Simulation summary

compound & symmetry & theory & result \\
\hline
Sr2MnO4F2·H2O & P-421m, no. 113 & r2SCANh & band gap calculated with the r2SCANh hybrid functional 1.44 eV; Eg,dir − Eg (r2SCANh) 0.08 eV \\
AuTe2Y & Pnnm, no. 58 & r2SCANh & band gap calculated with the r2SCANh hybrid functional 1.67 eV \\
Cl6MnNb & R3, no. 146 & r2SCANh & band gap calculated with the r2SCANh hybrid functional 1.32 eV; Eg,dir − Eg (r2SCANh) 0.10 eV \\
CrO3V & R-3, no. 148 & r2SCANh & band gap calculated with the r2SCANh hybrid functional 1.93 eV; Eg,dir − Eg (r2SCANh) 0.06 eV \\